First-principles data

| compound | space group | method | result |
|---|---|---|---|
| Mn4Fe3Al | C2/m | r²SCAN | magnetization M 0.0 Bohr magnetons per atom |
| (001)-oriented MoTiN2 surface | Pmmn | r²SCAN | H adsorption energy (r2SCAN) -0.64 eV; N adsorption energy (r2SCAN) -0.92 eV; hydrogen adsorption energy minus nitrogen adsorption energy with the r2SCAN meta-GGA functional 0.275 eV |
| Mn2YC2 | Fddd | r²SCAN | shear modulus 75 GPa; Young's modulus (Y) 190 GPa |
| Fe2Ba2LiN3 | C2/c | r²SCAN | ρ_calc 5.26 g/cm^3; decomposition energy (negative if stable) -58 meV/atom; cohesive energy (E_coh) 4.32 eV/atom |